r2SCAN predicts that a Zn atom (bonded to 5 O; 3.27 Å from the defect) at an O vacancy (charge 0; the missing O was bonded to 1 In, 1 Ga and 1 Zn; nearest metals In at 1.7 Å, Zn at 2.0 Å, Ga at 2.1 Å, Zn at 2.8 Å and Ga at 3.1 Å) in amorphous phase of InGaZnO<sub>4</sub> (3 K/ps quench) (remark: not checked against measurements; a learned potential made the glass; it may ionize in a larger cell; with the core hole its sign may differ) has a Zn 1s BE shift (initial state only) vs. mean Zn BE of the defect-free film of -0.01 eV and an initial-state Zn 1s core-level binding energy shift relative to the same atom in the defect-free structure of 0.09 eV.

r2SCAN gives a Zn atom (neighbours O at 1.94, 1.95, 1.96 and 2.01 Å; nearest metal Zn at 2.95 Å) in amorphous InGaZnO_x (In/Ga/Zn molar ratio 1/1/4) (pristine, quenched model 2) (remark: not checked against measurements; a learned potential made the glass) a Zn 1s BE shift (initial state only) vs. mean Zn BE of the defect-free film of -0.08 eV.

r2SCAN predicts that a Zn atom (bonded to 4 O; 3.35 Å from the defect) at an O vacancy (charge +2; the missing O was bonded to 1 Ga and 3 Zn; nearest metals Zn at 2.1 Å, Zn at 2.4 Å, Ga at 2.5 Å, Ga at 2.9 Å and Zn at 3.2 Å) in amorphous InGaZnO_x (In/Ga/Zn molar ratio 1/3/6) (remark: not checked against measurements; a learned potential made the glass; the structure isn't a minimum in HSE06; includes a lasting rearrangement of the glass; without the cell's charged background, about 0.2 eV higher per unit of positive charge; with the core hole its sign may differ) has a Zn 1s BE shift (initial state only) vs. mean Zn BE of the defect-free film of 0.14 eV and an initial-state Zn 1s core-level binding energy shift relative to the same atom in the defect-free structure of -0.23 eV.

r2SCAN gives a Zn atom (bonded to 4 O; to 5 O without the defect; 3.38 Å from the defect) at interstitial H (charge -1; as H on metal; nearest metals Zn at 1.6 Å, Zn at 1.8 Å, In at 2.2 Å, Zn at 2.6 Å and Zn at 3.4 Å) in amorphous indium-zinc oxide (1:3 In:Zn) (remark: not checked against measurements; a learned potential made the glass; usually not the lowest form at this charge; includes a lasting rearrangement of the glass; without the cell's charged background, about 0.2 eV higher per unit of positive charge; with the core hole its sign may differ) a Zn 1s BE shift (initial state only) vs. mean Zn BE of the defect-free film of -0.15 eV and an initial-state Zn 1s core-level binding energy shift relative to the same atom in the defect-free structure of -0.15 eV.

r2SCAN predicts that a Zn atom (bonded to 4 O; 3.44 Å from the defect) at interstitial H (charge -1; as H on metal; nearest metals Zn at 1.7 Å, In at 1.9 Å, Zn at 3.2 Å, Ga at 3.3 Å and Ga at 3.3 Å) in amorphous InGaZnO_x (In/Ga/Zn molar ratio 1/1/2) (remark: not checked against measurements; a learned potential made the glass; usually not the lowest form at this charge; without the cell's charged background, about 0.2 eV higher per unit of positive charge; with the core hole its sign may differ) has a Zn 1s BE shift (initial state only) vs. mean Zn BE of the defect-free film of 0.17 eV and an initial-state Zn 1s core-level binding energy shift relative to the same atom in the defect-free structure of 0.08 eV.

r2SCAN predicts that a Zn atom (bonded to 4 O; 3.47 Å from the defect) at an O vacancy (charge +2; the missing O was bonded to 1 Ga and 3 Zn; nearest metals Zn at 2.1 Å, Zn at 2.2 Å, Zn at 2.3 Å, Ga at 2.4 Å and Zn at 3.5 Å) in amorphous gallium-zinc oxide (1:5 Ga:Zn) (remark: not checked against measurements; a learned potential made the glass; includes a lasting rearrangement of the glass; without the cell's charged background, about 0.2 eV higher per unit of positive charge; with the core hole its sign may differ) has a Zn 1s BE shift (initial state only) vs. mean Zn BE of the defect-free film of -0.05 eV and an initial-state Zn 1s core-level binding energy shift relative to the same atom in the defect-free structure of -0.06 eV.

r2SCAN gives a Zn atom (bonded to 4 O; 3.69 Å from the defect) at an O vacancy holding one H (charge +1; as H on metal; the missing O was bonded to 2 In and 2 Zn; nearest metals Zn at 2.2 Å, In at 2.2 Å, Zn at 2.6 Å, Zn at 2.6 Å and In at 2.7 Å) in amorphous InGaZnO_x (In/Ga/Zn molar ratio 5/1/6) (remark: not checked against measurements; a learned potential made the glass; without the cell's charged background, about 0.2 eV higher per unit of positive charge; with the core hole its sign may differ) a Zn 1s BE shift (initial state only) vs. mean Zn BE of the defect-free film of 0.30 eV and an initial-state Zn 1s core-level binding energy shift relative to the same atom in the defect-free structure of 0.09 eV.